According to rev-vdW-DF2, H diffusion into the Al/Rh-terminated RhAl(110) surface (most weakly bound atom of a 10.6 atoms/nm² H adlayer (8 per cell), the rest remaining adsorbed, from its most stable subsurface site within 2.15 Å of the surface to its most stable site at a depth of 2.15–4.3 Å) (remark: not checked against measurements; not the effective barrier, as the route passes a lower minimum that would trap the atom) has a saddle-point energy relative to the initial site, ZPE not included of 0.50 eV.